[DFT-LDA] AgCuGa4Li2S8 in Amm2 (remark: doubtful: it includes the strain energy of another functional's geometry): ΔH_mix relative to LiCuGa2S4 (I-42m) and LiAgGa2S4 (I-42m) = 5.191 meV/atom